HfO₂ (Pca2₁), pair made of an yttrium-for-hafnium substitution and a tantalum-for-hafnium substitution, charge +1, spin 1/2, about C1 symmetry, nucleus: Hf with 7 O at 2.08 to 2.25 Å, 2.11 Å from the atom with the most spin | PBEsol on HSE06 geometries (remark: the electron may be partly the host's own; the isotropic part lacks core polarization) | isotropic hyperfine coupling constant of ¹⁷⁷Hf: -14.0 MHz | dipolar ¹⁷⁷Hf hyperfine coupling constant T (A∥ = a_iso + 2T): -0.40 MHz